| compound | symmetry | method | remark | result |
|---|---|---|---|---|
| thulium copper iron oxide (Tm2CuFeO6) | P21/c, no. 14 | r²SCAN+U | 4f moments left out | largest atomic moment 3.34 μB; magnetisation 0.32 T; lead of parallel spins over the best other order -54 meV per magnetic atom |
| titanium vanadium oxide (TiV2O3) | P-3m1, no. 164 | r2SCAN meta-GGA | - | largest atomic moment 2.03 μB; magnetisation 0.00 T |